DFT results

* Ga$_{2}$Sc$_{3}$N$_{5}$ (R3m), using the Ga$_{2}$Al$_{3}$N$_{5}$ cell parameters: HSE calculated band gap 4.1 eV
* K$_{2}$FeGeTe$_{4}$ (I-42m), [001] axis strained uniaxially by -0.5%: HSE (remark: doubtful: the cell isn't fully relaxed) calculated band gap 0.9 eV